## rock-salt KI, at 6 GPa
GW (G₀W₀@PBE) results
calculated minimum direct energy gap: 6.542 eV
experiment: KI (rocksalt, Fm-3m) at ambient pressure: band gap = 6.0 eV

## ZrSiC₂ (P3m1, No. 156)
PBE0@PBE results
calculated minimum direct energy gap: 2.603 eV

## NbSe₂Br₂ (C2/m, No. 12), +3.6% biaxial strain in the (001) plane
HSE06@PBE results
calculated minimum direct energy gap: 1.239 eV

## rock-salt RbBr (Fm3̄m, No. 225)
r2SCAN+D3(BJ) results
calculated minimum direct energy gap: 4.960 eV
experiment: band gap = 7.2 eV (NaCl structure)